Within LAK on r2SCAN geometries, an O atom (neighbours Ga at 1.84 Å (which has 4 O), Ga at 2.10 Å (4 O), In at 2.10 Å (5 O); 2.43 Å from the defect) at an O vacancy (charge +1; the missing O was bonded to 2 In and 1 Ga; nearest metals Ga at 2.0 Å, In at 2.3 Å, In at 2.6 Å, Zn at 2.8 Å and In at 3.1 Å) in amorphous InGaZnO4 quenched at 270 K/ps (remark: not checked against measurements; a learned potential made the glass; this form is never the stable one in HSE06) is found to have an isotropic ¹⁷O hyperfine constant a_iso of -76.4 MHz, a smallest-magnitude ¹⁷O A-tensor principal component of -69.0 MHz, an oxygen-17 principal hyperfine parameter A of intermediate magnitude of -69.1 MHz and a largest-magnitude ¹⁷O A-tensor principal component of -91.1 MHz.